| compound | space group | theory | result |
|---|---|---|---|
| SnGaPd2Ba | P4/nmm | r2SCAN | Ba 5p electron count per atom (filled states) 5.9; occupied Ba 5p band center relative to the Fermi level -13.37 eV; Pd 4d electron count per atom (filled states) 9.4; occupied Pd 4d band center relative to the Fermi level -3.09 eV; Ga 4s electron count per atom (filled states) 1.4; occupied Ga 4s band center relative to the Fermi level -6.26 eV |
| ZnIr5Sc4 | P4/mmm | r2SCAN | Sc 3d electron count per atom (filled states) 1.9; occupied Sc 3d band center relative to the Fermi level -2.72 eV; Ir 5d electron count per atom (filled states) 8.1; occupied Ir 5d band center relative to the Fermi level -2.76 eV; Zn 3d electron count per atom (filled states) 10; occupied Zn 3d band center relative to the Fermi level -7.10 eV |
| Cu3NiLa2 | Pmm2 | r2SCAN | Cu 3d electron count per atom (filled states) 9.7; occupied Cu 3d band center relative to the Fermi level -3.21 eV |
| C6H11N3O3 | P2_1 | r2SCAN+rVV10 | N 2p electron count per atom (filled states) 3.6; DOS-weighted average of E − E_VBM over occupied N 2p states -5.05 eV |
| InRa2O3F | P4/nmm | r2SCAN | In 5s electron count per atom (filled states) 0.6; DOS-weighted average of E − E_VBM over occupied In 5s states -4.96 eV; In 5p electron count per atom (filled states) 0.8; DOS-weighted average of E − E_VBM over occupied In 5p states -3.04 eV; O 2p electron count per atom (filled states) 5.2; DOS-weighted average of E − E_VBM over occupied O 2p states -1.40 eV |
| Zn2RhBa | Cmcm | r2SCAN | Ba 5p electron count per atom (filled states) 6.0; occupied Ba 5p band center relative to the Fermi level -13.91 eV; Rh 4d electron count per atom (filled states) 9.0; occupied Rh 4d band center relative to the Fermi level -2.07 eV; Zn 3d electron count per atom (filled states) 10; occupied Zn 3d band center relative to the Fermi level -7.27 eV |
| UMgSr2O6 | P2_1/c | r2SCAN | U 6d electron count per atom (filled states) 1.8; DOS-weighted average of E − E_VBM over occupied U 6d states -2.96 eV; U 5f electron count per atom (filled states) 2.5; DOS-weighted average of E − E_VBM over occupied U 5f states -1.69 eV; O 2p electron count per atom (filled states) 4.9; DOS-weighted average of E − E_VBM over occupied O 2p states -1.79 eV |
| CrAs2 | C2/m | r2SCAN | Cr 3d electron count per atom (filled states) 5.1; occupied Cr 3d band center relative to the Fermi level -2.11 eV; As 4s electron count per atom (filled states) 1.7; occupied As 4s band center relative to the Fermi level -11.06 eV; As 4p electron count per atom (filled states) 3.4; occupied As 4p band center relative to the Fermi level -3.66 eV |